Calculated properties

cobalt disilicide (CoSi2) (Fm-3m), fluorite structure, uniaxial tension along [211], all other stress components relaxed; RPBE (remark: not checked against measurements; in r2SCAN an instability sets in before the peak); critical engineering strain ε_c at peak tensile stress: 25 %
hafnium disulphide (HfS2) (P-3m1), 1T, uniaxial stress, tensile along [10-10], other stress components fully relaxed; rev-vdW-DF2 (remark: not checked against measurements; in r2SCAN+rVV10 an instability sets in before the peak); critical engineering strain ε_c at peak tensile stress: 22.5 %
TiO2 (I41/amd), anatase structure, in tension along [100], other stresses relaxed; r2SCAN (remark: not checked against measurements; in r2SCAN an instability sets in before the peak); critical engineering strain ε_c at peak tensile stress: 22.5 %